First-principles data

According to DFT (r2SCAN), La3AuSnS7 (P63) has a 11 component of the elastic stiffness tensor in Voigt notation of 108 GPa, a 12 component of the elastic stiffness tensor in Voigt notation of 37.0 GPa, a 13 component of the elastic stiffness tensor in Voigt notation of 47.0 GPa, a 33 component of the elastic stiffness tensor in Voigt notation of 83.7 GPa and a 44 component of the elastic stiffness tensor in Voigt notation of 32.4 GPa.
At the DFT (r2SCAN) level, orthorhombic AgTaP$_{2}$O$_{6}$(P$_{2}$O$_{7}$) (No. 19) shows a 11 component of the elastic stiffness tensor in Voigt notation of 81.0 GPa, a 12 component of the elastic stiffness tensor in Voigt notation of 17.9 GPa, a 13 component of the elastic stiffness tensor in Voigt notation of 25.1 GPa, a 22 component of the elastic stiffness tensor in Voigt notation of 130 GPa, a 23 component of the elastic stiffness tensor in Voigt notation of 5.6 GPa and a 33 component of the elastic stiffness tensor in Voigt notation of 42.5 GPa.
According to r²SCAN and HSE06, trigonal SrRhTeO$_{6}$ (No. 149) has a 11 component of the elastic stiffness tensor in Voigt notation of 221 GPa, a 12 component of the elastic stiffness tensor in Voigt notation of 112 GPa, a 13 component of the elastic stiffness tensor in Voigt notation of 57.6 GPa, a 33 component of the elastic stiffness tensor in Voigt notation of 109 GPa, a 44 component of the elastic stiffness tensor in Voigt notation of 38.7 GPa and a 15 component of the elastic stiffness tensor in Voigt notation of -16.6 GPa.
At the r²SCAN and HSE06 level, monoclinic CaNbSi$_{2}$O$_{7}$ (No. 5) shows a 46 component of the elastic stiffness tensor in Voigt notation of 25.7 GPa.